* V<sub>2</sub>TaNbO<sub>8</sub> in Imm2: LAK (remark: doubtful: it includes the strain energy of another functional's geometry) enthalpy of mixing ΔH<sub>mix</sub> from the I41md end members VNbO<sub>4</sub> and VTaO<sub>4</sub> 0.668 meV atom⁻¹